- RbCeS$_2$ in R$\bar{3}$m, no. 166: r2SCAN+rVV10 density of states effective mass for electrons 2.4 m₀, conduction-band effective DOS at 300 K 9.2e+19 cm^-3, energy separation to the next conduction band of the same spin 0.04 eV, E$_{CBM}$(opposite spin) − E$_{CBM}$ 0.16 eV, hole mass 35 m₀, m$_{dh}$* 21 m₀
- Ra$_2$GdPaO$_6$ in Fm$\bar{3}$m, no. 225: DFT-r2SCAN density of states effective mass for electrons 35 m₀, conduction-band effective DOS at 300 K 5.3e+21 cm^-3, energy separation to the next conduction band of the same spin 0.48 eV, E$_{CBM}$(opposite spin) − E$_{CBM}$ 0.00 eV, hole mass 0.97 m₀, m$_{dh}$* 5.2 m₀
- paraelectric SbSI in Pnma: r2SCAN+rVV10 density of states effective mass for electrons 1.3 m₀, conduction-band effective DOS at 300 K 3.7e+19 cm^-3, energy difference between the first and second conduction bands 0.00 eV, hole mass 0.99 m₀, m$_{dh}$* 4.8 m₀, effective density of states in the valence band at 300 K 2.6e+20 cm^-3
- K$_2$Ca$_2$(CO$_3$)$_3$ in R3, no. 146: DFT-r2SCAN density of states effective mass for electrons 0.71 m₀, conduction-band effective DOS at 300 K 1.5e+19 cm^-3, energy difference between the first and second conduction bands 0.37 eV, hole mass 20 m₀, m$_{dh}$* 9.4 m₀, effective density of states in the valence band at 300 K 7.3e+20 cm^-3
- LiSr$_2$Nb$_3$O$_{10}$ in C2, no. 5: DFT-r2SCAN density of states effective mass for electrons 1.0 m₀, conduction-band effective DOS at 300 K 2.5e+19 cm^-3, energy difference between the first and second conduction bands 0.43 eV, hole mass 3.7 m₀, m$_{dh}$* 6.0 m₀, effective density of states in the valence band at 300 K 3.7e+20 cm^-3
- SrAs$_3$ in C2/m, no. 12: r2SCAN+rVV10 density of states effective mass for electrons 0.60 m₀, conduction-band effective DOS at 300 K 1.2e+19 cm^-3, energy difference between the first and second conduction bands 0.37 eV, hole mass 0.47 m₀, m$_{dh}$* 1.2 m₀, effective density of states in the valence band at 300 K 3.5e+19 cm^-3
- TlGdMo$_2$O$_8$ in P$\bar{3}$m1, no. 164: DFT-r2SCAN density of states effective mass for electrons 2.9 m₀, conduction-band effective DOS at 300 K 1.3e+20 cm^-3, energy separation to the next conduction band of the same spin 0.00 eV, E$_{CBM}$(opposite spin) − E$_{CBM}$ 0.12 eV, hole mass 2.3 m₀, m$_{dh}$* 2.1 m₀
- C19H12O2S2 in C2/c: r2SCAN+rVV10 density of states effective mass for electrons 4.4 m₀, conduction-band effective DOS at 300 K 2.3e+20 cm^-3, energy difference between the first and second conduction bands 0.00 eV, hole mass 6.7 m₀, m$_{dh}$* 6.7 m₀, effective density of states in the valence band at 300 K 4.4e+20 cm^-3
- Cu$_3$MoO$_3$F$_3$ in R3, no. 146: DFT-r2SCAN density of states effective mass for electrons 1.4 m₀, conduction-band effective DOS at 300 K 4.3e+19 cm^-3, energy difference between the first and second conduction bands 0.39 eV, hole mass 20 m₀, m$_{dh}$* 21 m₀, effective density of states in the valence band at 300 K 2.4e+21 cm^-3
- Rb$_2$CaEuSb$_2$ in P$\bar{4}$m2, no. 115: r2SCAN+rVV10 density of states effective mass for electrons 1.3 m₀, conduction-band effective DOS at 300 K 3.8e+19 cm^-3, energy separation to the next conduction band of the same spin 0.00 eV, energy offset ΔE to the next same-spin valence band 0.00 eV
- Ag$_2$Ge$_3$Br$_8$ in C2/m, no. 12: r2SCAN+rVV10 density of states effective mass for electrons 0.77 m₀, conduction-band effective DOS at 300 K 1.7e+19 cm^-3, energy difference between the first and second conduction bands 0.29 eV, hole mass 0.80 m₀, m$_{dh}$* 1.3 m₀, effective density of states in the valence band at 300 K 3.8e+19 cm^-3
- GaC3NH12 in R3m: r2SCAN+rVV10 density of states effective mass for electrons 9.5 m₀, conduction-band effective DOS at 300 K 7.3e+20 cm^-3, energy difference between the first and second conduction bands 1.22 eV, hole mass 3.1 m₀, m$_{dh}$* 7.9 m₀, effective density of states in the valence band at 300 K 5.6e+20 cm^-3